Computed values

Compound & Symmetry & System & Theory & Remark & Result \\
\hline
Sb$_{2}$Te$_{3}$ & - & recoiling Te atom, tetradymite, 3 Sb neighbours, 140 atoms, 0 K, r2SCAN+rVV10 lattice, kick direction [0.09 0.91 -1 0.08], 16° off the nearest bond, impact parameter 0.8 Å at the Sb atom 2.9 Å downstream, one simulation after a 17.2 eV kick & r2SCAN molecular dynamics & - & distance of the struck atom from its site (at 880.59 fs) 0.60 Å \\
GaInO$_{4}$Zn & - & recoiling O atom, layered, ordered Ga/Zn sites, lattice constants b < a < c, 2 Ga + 2 Zn neighbours, 182 atoms, T = 0 K, PKA direction [0.73 1 0.09], 38° from the nearest bond direction, impact parameter 0.5 Å on the O atom 3.2 Å along the path, single run with E$_{PKA}$ = 15.7 eV & r2SCAN molecular dynamics & may be off, as a trajectory didn't conserve energy well & distance of the struck atom from its site (at 2.45 fs) 0.33 Å; distance of the struck atom from its site (at 4.09 fs) 0.54 Å; distance of the struck atom from its site (at 5.77 fs) 0.74 Å; distance of the struck atom from its site (at 8.52 fs) 1.01 Å; distance of the struck atom from its site (at 12.66 fs) 1.39 Å; distance of the struck atom from its site (at 19.04 fs) 1.94 Å \\
As$_{2}$GaIn & - & recoiling As atom, CuAu-type ordered zinc blende, 2 Ga + 2 In nearest neighbours, 144-atom supercell, 0 K, PKA ≈3° from [1-1-1] and 66° from the nearest bond, impact parameter 2.3 Å to the As atom 3.7 Å ahead along the path, single trajectory at E$_{PKA}$ = 10.9 eV & r2SCAN molecular dynamics & - & distance of the struck atom from its site (at 675.67 fs) 5.62 Å \\
CSi & F-43m & recoiling C atom, PKA coordinated by 4 Si, 184-atom supercell, 0 K, recoil direction [-0.2 -1 -0.57], 29° from the direction to a bonded neighbor, impact parameter 0.9 Å with the Si atom 1.6 Å ahead, single trajectory, PKA energy 35.7 eV & r2SCAN molecular dynamics & - & distance of the struck atom from its site (at 2.35 fs) 0.55 Å; distance of the struck atom from its site (at 3.31 fs) 0.75 Å; distance of the struck atom from its site (at 4.84 fs) 1.02 Å; distance of the struck atom from its site (at 7.31 fs) 1.37 Å; distance of the struck atom from its site (at 10.6 fs) 1.84 Å; distance of the struck atom from its site (at 16.37 fs) 2.46 Å \\